- gas-phase dissociative ionization e⁻ + Mo(vinyl)F5 → Mo(vinyl)F4 + F⁺ + 2 e⁻: B2GP-PLYP-D3(BJ)//ωB97X-D3(BJ) (remark: not checked against measurements) thermochemical threshold energy at 0 K 20.46 eV
- elementary step HfBr₃* → HfBr₂* + Br* at the Hf/N-terminated (100) surface of HfN: RPBE//rev-vdW-DF2 (remark: this method puts whole depositions too far uphill; the program warned about an electronic state) reaction energy (each species adsorbed separately) -0.30 eV
- GaN(0001), with three Cl for every four top Ga atoms, etch step *GaCl2 + HF(g) → *GaCl2-F + H (on 1 N) (HF splitting its H-F bond), surface area of 1.05 nm² per cell: RPBE//r²SCAN+rVV10 (remark: not checked against measurements; the polar slab has an unscreened field) adsorption energy before reaction (negative if bound) 0.24 eV
- Si₂N₂O (amorphous), reaction Si-N + HF → Si-F + H-N of one molecule with one Si-N bond, for one typical Si–N bond of length 1.75 Å, Si bound to 2 O and 2 N, departing N bound to 3 Si, Si–N–Si angles of 131° and 132° to this bond: r²SCAN on r²SCAN+rVV10 geometries (remark: the same calculation in r2SCAN+rVV10 missed its lab check on reaction energies; a learned potential made the glass) reaction energy (from the free gas and the empty glass, negative if favourable) 0.06 eV
- ruthenium (P6₃/mmc, #194), silicon on the ruthenium sublattice at the γus configuration for (101̄0) slip by 1/3[1̄21̄0]: r2SCAN Bader charge of Si (on the site nearest the fault plane) 0.35 e, distance from Si to its nearest atom (on the site nearest the fault plane) 2.506 Å, Bader charge of Si (far from the fault) 0.34 e, distance from Si to its nearest atom (far from the fault) 2.639 Å, relaxation volume (far from the fault) -0.9 Å³
- splitting of an adsorbed CCHCHC molecule into 2 CHC adspecies on Al/Ni-terminated NiAl(110): rev-vdW-DF2 (remark: this method missed its lab check) activation barrier from the adsorbed reactant 1.41 eV
- one added water molecule (whole or as two hydroxyls) in amorphous Ga-Zn oxide (Ga:Zn = 1:1), at a site beside a void where it rests at charge 0 as two hydroxyls, with O bonded to Zn at 1.93 Å, Zn at 2.00 Å, Zn at 2.10 Å, and O bonded to Zn at 1.90 Å: DD-PBE0 (remark: a learned potential made the glass; not checked against measurements, and a related check on crystals missed; one site in one model) energy as two hydroxyls less that as the whole molecule -0.06 eV
- gas-phase reaction La(iPr-fmd)3 → La(iPr-fmd)2 + iPr-fmd, iPr-fmd: N,N'-diisopropylformamidinato: ωB97M(2)//PBE0-D3(BJ) (remark: not checked against measurements) bond dissociation enthalpy at 298 K 484.5 kJ/mol
- gas-phase ion-pair formation e⁻ + WCpH → WCp⁺ + H⁻ + e⁻: ωB97M-V//ωB97X-D3(BJ) (remark: not checked against measurements; a ground state's spin is unsure) thermochemical threshold energy at 0 K 9.06 eV
- AlEt3 adsorbed on bare monoclinic ZrO2(-111), molecular adsorbate, areal density 0.75 nm⁻²: ωB97M-V//r²SCAN+rVV10 (remark: not checked against measurements; counts from the monomer, though the vapour can be largely dimers) adsorption energy (negative if bound) -2.71 eV
- bare molybdenum(110), reaction Ru(EtCp)2 → C14H17Ru* + H* (by C-H scission; Ru(EtCp)2 = bis(ethylcyclopentadienyl)ruthenium) at a full inhibitor layer of (dimethylamino)trimethylsilane (bound by SiMe3(NMe2) → SiC5H14N* + ½ H2; 2.0 per nm²), A = 1.54 nm² per cell: optB88-vdW//r²SCAN+rVV10 (remark: not checked against measurements; the inhibitors move aside, over an unknown barrier) transition-state energy (relative to the separated reactants) 0.63 eV, activation barrier (from the adsorbed state) 1.57 eV, shift of the transition-state energy by the inhibitor (inhibited less uninhibited surface, each at its best site) 3.11 eV, reaction energy (from the separated reactants to the adsorbed products) -0.38 eV
- a-In₂O₃, O atom (of a hydroxyl; neighbours In at 2.18 Å (which has 6 O), In at 2.23 Å (5 O), In at 2.36 Å (6 O); H at 0.984 Å; 0.98 Å from the defect) at interstitial H (charge +1; as a hydroxyl; nearest metals In at 2.5 Å, In at 2.6 Å, In at 2.9 Å, In at 3.1 Å and In at 3.3 Å), convolved with a 1 eV broadening function, energies calibrated on the observed peak of ZnO: r²SCAN with half a core hole (remark: such values missed their lab check; a learned potential made the glass; the structure isn't a minimum in HSE06) onset of the O K-edge absorption (where the cross-section reaches 0.25 Mb) 533.61 eV, centroid of the O K-edge absorption (over 528 to 548 eV) 539.60 eV, peak energy of the O K-edge absorption (1st of 2 peaks) 535.4 eV, peak energy of the O K-edge absorption (2nd of 2 peaks) 539.9 eV